Computed values

With hybrid DFT (HSE06), we obtain for Ba7HfTa8O16N8 (Pmm2) a computed energy gap of 0.00 eV.
Calculations on CdAlSbS (R3m) with DFT (r2SCAN) yield a mass density of 4.45 g/cm^3, an E_compound − E_competing phases of 18 meV/atom and a cohesive energy E_c of 3.12 eV/atom.